* Ag2GeSe2Te (Cmc2_1): LDA (remark: doubtful: it includes the strain energy of another functional's geometry) formation energy per atom -0.06 eV/atom
* Sn3Se2I2 (C2/m): OFR2 formation energy per atom -0.52 eV/atom
* Ge3SbGaTe6 (R3m): rVV10 formation energy per atom -0.12 eV/atom
* Cs2SnP2 (Ibam): MACE-MPA-0+D3(BJ) (machine-learned potential) formation energy per atom -0.39 eV/atom